With DFT-r2SCAN, we obtain for layered perovskite Ti2Ca3O7 an optical dielectric constant of 4.87, a minimum optical phonon frequency at q = 0 of 109 cm^-1, a highest optical phonon frequency for q → 0 including the nonanalytic term of 805 cm^-1 and an average polar-mode frequency ⟨ω⟩ of 149 cm^-1.
Calculations on AlIr2ReY4CaH24 (space group R3m) with DFT-r2SCAN yield a heat of formation of -0.54 eV/atom.